Calculated properties

1. GaK4CsO4 [Pbca]: r2SCAN Cs 5p orbital occupancy per atom 5.9, occupied Cs 5p band centre relative to the VBM -7.99 eV, K 3p orbital occupancy per atom 6.0, occupied K 3p band centre relative to the VBM -12.80 eV, Ga 4s orbital occupancy per atom 0.8, occupied Ga 4s band centre relative to the VBM -7.13 eV
2. Au3PdLa2Ge4 [P4mm]: r2SCAN Drude plasma frequency 4.37 eV, root mean square (RMS) electron velocity on the Fermi surface 6.14 ×10⁵ m/s, ρλ 17.2 ×10⁻¹⁶ Ω m², smallest intraband plasma frequency 3.17 eV, maximum Drude plasma frequency 4.86 eV, electrical resistivity times electron mean free path (ρ·λ) for transport along the best axis 14.2 ×10⁻¹⁶ Ω m²
3. ScTiIr2 [P4/mmm]: r2SCAN Sc–Ir nearest-neighbor distance 2.74 Å, Ti–Ir nearest-neighbor distance 2.74 Å
4. C22H30O6S2 [P-1]: r2SCAN+rVV10 C–H nearest-neighbor distance 1.08 Å, shortest C–C distance 1.33 Å, C–O nearest-neighbor distance 1.34 Å, O–S nearest-neighbor distance 1.44 Å
5. Fe2O(PO4) [C2/c]: r2SCAN+U spacing between the uppermost valence band and the next one of like spin 1.26 eV
6. V2O11S2 [P21/c]: r2SCAN second-order elastic constant C46 14.4 GPa
7. Sn2URb3S6 [C2/m]: r2SCAN+rVV10 E_form -1.26 eV atom⁻¹
8. Rb4CsI5 [R-3m]: r2SCAN+rVV10 second-order elastic constant C11 19.7 GPa, second-order elastic constant C12 6.4 GPa, second-order elastic constant C13 10.7 GPa, second-order elastic constant C33 15.9 GPa, second-order elastic constant C44 10.9 GPa, second-order elastic constant C14 5.9 GPa
9. PdBaS2 [Cmcm]: r2SCAN+rVV10 hydrostatic pressure coefficient of the energy gap -87.5 meV/GPa, theoretical change in band gap per unit volumetric strain 4.25 eV, theoretical logarithmic volume derivative of the minimum direct bandgap 4.25 eV, bulk modulus 48.6 GPa
10. Pt5Mg4Sb4 [R3m]: r2SCAN interband ε_2 at 3 eV 12, interband ε_2 at 5 eV 8.4
11. NdTbCu2O2Se2 [P4mm]: r2SCAN average electron effective mass 0.30 m0
12. VPrO3 [P21/c]: r2SCAN+U shifted to the HSE06 gap long-wavelength refractive index 2.21, ε_∞ 4.90, refractive index n (λ = 589 nm) 2.32, zero-frequency electronic birefringence Δn(0) 0.093, birefringence value (Δn) at λ = 589 nm 0.135, Abbe number (ν_d) 11
13. AuNi8Zr3 [P3m1]: r2SCAN atomic volume 13.4 Å^3/atom
14. Al2PdNi3Hf2 [P3m1]: r2SCAN D(E_F) with spin-orbit interaction 0.61 per eV per atom
15. ZnBa3Si2 [P21/c]: HSE06 theoretical direct band gap 0.92 eV, theoretical E_g (with SOC) 0.80 eV
16. InGd [P4/mmm]: r2SCAN ρλ product along the least favorable axis 42.3 ×10⁻¹⁶ Ω m²
17. TlV2Cl6 [C2/m]: r2SCAN+U+rVV10 magnitude of the V spin magnetic moment with spin-orbit coupling 2.16 μ_B, total spin magnetic moment with spin-orbit coupling 5.00 μB per formula unit
18. InCuBi2Se5 [Cmc21]: HSE06 theoretical direct band gap 0.88 eV, theoretical E_g (with SOC) 0.59 eV, theoretical smallest same-k valence-to-conduction gap with SOC 0.59 eV
19. Ru2AlSi [Fm-3m]: r2SCAN Drude plasma frequency 6.68 eV, root mean square (RMS) electron velocity on the Fermi surface 7.30 ×10⁵ m/s, ρλ 9.29 ×10⁻¹⁶ Ω m²
20. Rh2LaBa3O9 [P-3m1]: r2SCAN Rh 4d orbital occupancy per atom 6.8, centroid of the occupied Rh 4d PDOS (E_F = 0) -4.02 eV, O 2p orbital occupancy per atom 4.9, centroid of the occupied O 2p PDOS (E_F = 0) -3.00 eV
21. ZnRuO4 [P2/c]: r2SCAN shifted to the HSE06 gap theoretical absorption onset relative to the band gap 0.10 eV, threshold energy for direct absorption of 10 per micrometer 1.32 eV, 589 nm absorption coefficient due to k-conserving transitions 37 per μm, ideal solar cell efficiency for a 0.5 μm thick absorber with direct absorption only 29.7 %
22. TbPdGa2 [Cmcm]: r2SCAN width of the photon-energy range with hyperbolic dispersion 0.00 eV, average interband contribution to Im(ε) in the 800–2500 nm range 29
23. Bi2Sc3Se [C2/m]: r2SCAN+rVV10 reflectance at a wavelength of 450 nm 43 %, reflectance at a wavelength of 550 nm 41 %, reflectance at a wavelength of 633 nm 40 %, reflectance at a wavelength of 650 nm 39 %
24. P4O6Se [P21/c]: r2SCAN+rVV10 P 3p orbital occupancy per atom 1.7, occupied P 3p band centre relative to the VBM -4.91 eV, O 2p orbital occupancy per atom 4.5, occupied O 2p band centre relative to the VBM -5.08 eV, Se 4p orbital occupancy per atom 4.4, occupied Se 4p band centre relative to the VBM -1.14 eV
25. Cr4Mn5Al [P4/mmm]: r2SCAN Cr 3d orbital occupancy per atom 5.1, centroid of the occupied Cr 3d PDOS (E_F = 0) -2.75 eV, Mn 3d orbital occupancy per atom 5.5, centroid of the occupied Mn 3d PDOS (E_F = 0) -3.60 eV, Al 3p orbital occupancy per atom 2.7, centroid of the occupied Al 3p PDOS (E_F = 0) -3.80 eV
26. FeCaSi2 [P21/m]: r2SCAN Drude plasma frequency 2.44 eV, root mean square (RMS) electron velocity on the Fermi surface 3.14 ×10⁵ m/s, ρλ 27.6 ×10⁻¹⁶ Ω m², smallest intraband plasma frequency 1.64 eV, maximum Drude plasma frequency 3.35 eV, electrical resistivity times electron mean free path (ρ·λ) for transport along the best axis 14.8 ×10⁻¹⁶ Ω m²
27. GaTi2Zr [P4/mmm]: r2SCAN unscreened Drude plasma energy 2.38 eV, lowest bare plasma energy over all polarisations 2.15 eV, lowest plasmon excitation energy 16.15 eV, percentage of solar radiation absorbed by an opaque slab 40 %, visible light transmission (VLT) through a 10 nm film 20 %, width of the photon-energy range with hyperbolic dispersion 0.00 eV
28. Mn5SbP6O24 [P1]: r2SCAN+U V_zz(Sb) 5.04 ×10²¹ V/m², EFG asymmetry parameter η at the Sb site 0.08, abs(C_Q) for Sb 66.2 MHz, maximum antimony nuclear quadrupole resonance (NQR) frequency 19.8 MHz
29. In2Au3Ge [Cmc21]: r2SCAN Au 5d partial density of states at the Fermi level per eV per Au atom 0.088, In 5s partial density of states at the Fermi level per eV per In atom 0.14, In 5p partial density of states at the Fermi level per eV per In atom 0.36, Ge 4s partial density of states at the Fermi level per eV per Ge atom 0.068, Ge 4p partial density of states at the Fermi level per eV per Ge atom 0.55
30. C10H8N14Zn [P-1]: r2SCAN+rVV10 average QTAIM atomic volume of Zn 9.2 Å^3, average QTAIM atomic volume of C 10.6 Å^3, average QTAIM atomic volume of N 13.6 Å^3, average QTAIM atomic volume of H 5.7 Å^3
31. MnHg2RbCl8 [P-1]: r2SCAN+U+rVV10 max. atomic-sphere spin moment m_s 3.74 μ_B
32. Fr3KSe2O6 [P-3m1]: r2SCAN average electron effective mass 3.10 m0